According to r²SCAN, Ta at the coincidence-site interface joining W(001) to TiN(001) (one solute atom per 0.80 nm², matched at 8:9 surface cells, rotated by 45°, TiN strained by -0.2% and -0.2%) (remark: not checked against measurements; an idealized interface, with no sites tried inside the TiN) has a free-surface segregation energy from a substitutional site in bulk W (negative if bound) (solute on the W fracture surface) of -0.60 eV.